Calculated properties

Compound & Symmetry & Functional & Remark & Enthalpy of mixing ΔH_mix from the R3m end members GaAlNP and GaAlNAs [meV per atom] \\
\hline
Ga2Al2N2AsP & Pm & BLYP & doubtful: it includes the strain energy of another functional's geometry & 5.037 \\